Calculated properties

We ran PET-MAD-S 1.6+D3(BJ) (machine-learned potential) on NaCl₂F (P4/mmm) and found that its lowest Γ-point phonon frequency excluding acoustic modes (imaginary reported as negative) is 62.94 cm-1.